Computed values

When MgZn3Hf4N8 (space group C2) is calculated with DFT (PBEsol) (remark: doubtful: it relaxed to a cell whose proportions differ from the given one's by over 8%), the cell volume per atom is 13 A^3/atom.